{"compound": "hexagonal TaB2(0001)/tetragonal Cu2ZnGeS4(001) interface", "method": "r²SCAN+rVV10 with HSE06 band edges", "remark": "this method failed a lab check: a barrier's change between two metals on one substrate", "electron Schottky barrier [eV]": 0.834, "hole Schottky barrier [eV]": 0.827}
{"compound": "I4/mmm TiAl3(112) on Ima2 Ca2Ga2O5(010)", "method": "r²SCAN+rVV10 with HSE06 band edges", "remark": "this method failed a lab check: a barrier's change between two metals on one substrate", "electron Schottky barrier [eV]": 0.320, "hole Schottky barrier [eV]": 3.68}
{"compound": "bilayer with SnSe on top of In2Se3-tet", "method": "HSE06 with r²SCAN's spin-orbit shift", "theoretical bandgap of In2Se3-tet [eV]": 1.50, "theoretical bandgap of SnSe [eV]": 1.51}
{"compound": "BaPdO3", "space_group": "Pm-3m, #221", "method": "r2SCAN", "epitaxial strain on SrTiO3(001) at the optimal symmetry-conserving lattice match [%]": 3.7, "minimum matching area on SrTiO3(001) within 2% lattice mismatch [Å²]": 153, "in-plane strain for the best simple symmetry-conserving match to (001)-oriented SrTiO3 [%]": 3.73, "epitaxial strain on SrTiO3(001) (best simple match) [%]": 3.7}
{"compound": "MoSi2-type TaNi2(001) covered by C15 MgCu2(100)", "method": "r²SCAN+rVV10", "ideal work of separation [J/m2]": 3.34, "shortest interatomic distance across the interface [Å]": 2.24, "work function of MgCu2 minus that of TaNi2 [eV]": -0.909}
{"compound": "rhombohedral TlBiTe2(0001) covered by rhombohedral MoB2(10-14)", "method": "r²SCAN+rVV10", "remark": "this method failed a lab check: work of separation", "ideal work of separation [J/m2]": 0.850}
{"compound": "Fm-3m ZrO2(110) on F-43m InAs(110)", "method": "r²SCAN+rVV10", "ideal work of separation [J/m2]": 0.860, "shortest interatomic distance across the interface [Å]": 2.07, "dipole-induced potential shift at the interface [eV]": -1.57}
{"compound": "Ge/Si0.875Ge0.125 on Si0.3125Ge0.6875(001)", "method": "HSE06 with spin–orbit coupling", "conduction-band offset (Si0.875Ge0.125 minus Ge) [eV]": -0.619, "valence-band offset (Ge minus Si0.875Ge0.125) [eV]": 0.625, "theoretical bandgap of Ge [eV]": 0.699, "theoretical bandgap of Si0.875Ge0.125 [eV]": 0.706}